Calculated properties

| Formula | Case | Functional | Remark | Result |
|---|---|---|---|---|
| β-Si3N4(0001) with F and NH coverages of 6.0 and 6.0 nm⁻² | etch step (*N)2SiF2 + COF2(g) → (*N)SiF3 + *N(COF) (COF2 breaking the Si-N back bond; once the site has reacted with 1 HF; the site also has a dative bond to *NH2), 1.50 nm² surface cell | HSE06-D3(BJ)//r2SCAN+rVV10 | not checked against measurements | adsorption energy before reaction (negative if bound) -0.22 eV; reaction energy (from the separated reactants to the product) 0.41 eV |
| monoclinic HfO2(-111) with hydroxyl coverages of 2.3 OH/nm² (terminal) and 2.3 OH/nm² (bridging) | reaction Fe(CO)5 → Fe(CO)4* + CO (neutral ligand's displacement), 1.31 nm² surface cell | rev-vdW-DF2//r2SCAN+rVV10 | not checked against measurements | adsorption energy before reaction (negative if bound) -0.63 eV; reaction energy (from the separated reactants to the separated products) 0.78 eV; reaction energy (from the separated reactants to the separated products, at the best site found) 0.53 eV; reaction energy (from the separated reactants to the adsorbed products, before desorption) 0.25 eV; desorption energy of the gaseous product 0.53 eV |
| fluorinated Ia-3 Y2O3(111) carrying 9.3 F per square nanometre | etch step *YF2 + HCl(g) → *YF2-Cl + H (on 1 O) (HCl splitting its H-Cl bond), one Y whose initial neighbour distances are O 2.20, O 2.22, O 2.28, O 2.33, F 2.29, F 2.38 Å, in a 1.94 nm² cell | RPBE//r2SCAN+rVV10 | not checked against measurements; the surface has many forms, and lower ones may exist | adsorption energy before reaction (negative if bound) 0.03 eV; reaction energy (from the separated reactants to the product) -0.93 eV |
| bare siloxane-reconstructed α-quartz SiO2(0001) | etch step (*O)3SiF + H2O(g) → (*O)2SiF(OH) + *OH (H2O breaking the Si-O back bond; once the site has reacted with 1 HF), 1.44 nm² surface cell | HSE06-D3(BJ)//r2SCAN+rVV10 with a CCSD(T) cluster correction | not checked against measurements | adsorption energy before reaction (negative if bound) -0.24 eV; reaction energy (from the separated reactants to the product) 0.20 eV |